non-crystalline InGaZnO4 formed by cooling at 270 kelvin per picosecond, Ga atom (bonded to 5 O; 2.81 Å from the defect) at interstitial H (charge +1; as a hydroxyl; nearest metals In at 2.6 Å, In at 2.7 Å, In at 2.8 Å, Ga at 2.8 Å and Zn at 2.9 Å); r2SCAN meta-GGA (remark: not checked against measurements; a learned potential made the glass; includes a lasting rearrangement of the glass; without the cell's charged background, about 0.2 eV higher per unit of positive charge; with the core hole its sign may differ); initial-state Ga 1s binding-energy shift (relative to its element's mean in the defect-free film): 0.15 eV; initial-state Ga 1s binding-energy shift (relative to the same atom without the defect): 0.10 eV